Computed values

According to HSE, Cl on O's site next to Zr on Al's site in α-Al2O3 in R-3c (charge +1, spin 1/2, about C1 symmetry, nucleus: Al with 6 O at 1.80 to 1.99 Å, 3.18 Å from the atom with the most spin) (remark: the isotropic part lacks core polarization) has an isotropic ²⁷Al hyperfine coupling a of 15.0 MHz and an axial ²⁷Al hyperfine coupling b (A∥ = a + 2b) of 0.80 MHz.

At the r2SCAN on HSE06 geometries level, Hf on Al's site next to Zr on Al's site in wurtzite AlN in P63mc (charge -1, spin 1/2, about Cs symmetry, nucleus: Al with 4 N at 1.80 to 1.92 Å, 3.22 Å from the atom with the most spin, mean of 2 alike) (remark: the isotropic part lacks core polarization) shows an isotropic ²⁷Al hyperfine coupling a of 26.2 MHz and an axial ²⁷Al hyperfine coupling b (A∥ = a + 2b) of 1.51 MHz.